DFT results

crystal & symmetry & theory & average DOS within approximately ±0.2 eV of the Fermi level [states/eV per atom] \\
\hline
La3B2N4 & Immm & PBEsol & 0.150 \\